Simulation summary

| Crystal | Method | Remark | Result |
|---|---|---|---|
| SiH2F adsorbed on Si-terminated CoSi2(111) | optB88-vdW//rev-vdW-DF2 | the same calculation in rev-vdW-DF2 missed its lab check | formation energy (against HF(g), SiH4(g) and H2(g)) -2.00 eV |
| AlCl₄ adsorbed on the Al-terminated Al₃Ti(110) surface | r2SCAN+rVV10//rev-vdW-DF2 | the same calculation in rev-vdW-DF2 missed its lab check; some starts fell apart, so it may be short-lived | formation energy (against Al(s), HCl(g) and H2(g)) -6.38 eV |
| CC(O)CHC(C)O adsorbed on the Mo (111) facet | rev-vdW-DF2 | this method missed its lab check | formation energy (against CH4(g), H2O(g) and H2(g)) 4.36 eV |
| CH3CCHCCH3 adsorbed on Al-terminated RuAl(100) | r2SCAN+rVV10//rev-vdW-DF2 | the same calculation in rev-vdW-DF2 missed its lab check | formation energy (against CH4(g) and H2(g)) 5.36 eV |